Calculations on Se2S (C2) (+0.5% biaxial strain in the (010) plane) with r²SCAN+D3(BJ) (remark: doubtful: it relaxed to a cell whose proportions differ from the given one's by over 8%; without LO-TO splitting) yield a highest Γ-point phonon frequency of 334 cm⁻¹.
Calculations on half-Heusler TiPtSn with PBEsol yield a G_VRH of 61.00 GPa, an E_VRH of 161.4 GPa, a c11 of 218.0 GPa, a c12 of 119.2 GPa, a c44 of 70.22 GPa and a Poisson's ratio νH in the Hill approximation of 0.323.
With TASK, we obtain for CoPdAg2In (P3m1) a total magnetic moment per atom of 0.4 μB per atom.
Calculations on AlB4N4P (R3m) (+1.2% shear strain between [11-20] and [1-100]) with HSE06 yield an energy relative to the unstrained structure of 0.710 meV atom⁻¹ and a shear stress of 2.410 GPa.
With PBEsol, we obtain for Mg3Cu6Al2Ga (C2/m) a DOS within ~0.4 eV of EF of 0.253 states/eV per atom, a G_VRH of 44.82 GPa, an E_VRH of 117.0 GPa, a frequency of the highest optical mode at Γ in the computed cell of 327.9 cm⁻¹, an E_mix (ref. MgCu2Ga and MgCu2Al, both P4/mmm) of 4.823 meV atom⁻¹ and a Poisson's ratio νH in the Hill approximation of 0.305.
With GFN1-xTB (tight binding), we obtain for SnSi5C2 (Amm2) (remark: doubtful: it relaxed to a cell whose proportions differ from the given one's by over 8%) a frequency of the lowest Γ-point optical mode (negative values denote imaginary frequencies) of 110.2 cm⁻¹.
Calculations on ScVO4 (P2/c) (at 6 GPa) with r²SCAN+D3(BJ) yield a mean clamped-ion dielectric constant of 6.120 and a n_avg (long-wavelength limit, mean over directions) of 2.474.
Calculations on TiIrSi2 (Pmn2_1) with PET-OMat-S (machine-learned potential) yield a compression modulus of 174 GPa.